We ran PBEsol ΔSCF on r2SCAN+rVV10 geometries on a surface W atom (bonded to 10 W, and to Si of the adsorbate; level with the adsorbate-free surface's top heavy atom) beside the adsorbed product of the step SiMe3(NMe2) → SiMe3* + NMe2* on bare W(110) (coverage 0.88 per nm²) (remark: its lab check passed, but had no case like this; the product may have lower forms) and found that its core-level W 4f7/2 binding energy (from the Fermi level, calibrated to one measured line) is 31.05 eV and its core-level W 4f7/2 binding-energy shift (relative to the substrate's own line) is -0.34 eV.